Calculations on gaseous TeCl(OEt) (name: chloro(ethoxo)tellurium) with ωB97X-D3(BJ) yield a Te-Cl distance of 2.326 Å, a Te-O distance of 1.925 Å and a Cl-Te-O angle of 98 degrees.